First-principles data

Crystal, System, Theory, Remark, Quadrupole coupling C_Q of ¹⁷O [MHz]
amorphous InGaZnO4 with a low mass density of 4.75 g cm⁻³, "O atom (bonded to 2 In and 2 Zn; 3.95 Å from the defect) at an O vacancy (charge 0; the missing O was bonded to 2 Ga and 1 Zn; nearest metals Ga at 2.1 Å, Ga at 2.4 Å, Zn at 2.6 Å, In at 3.6 Å and In at 3.6 Å)", HSE06 on r2SCAN geometries, such values missed their lab check; a learned potential made the glass, 2.16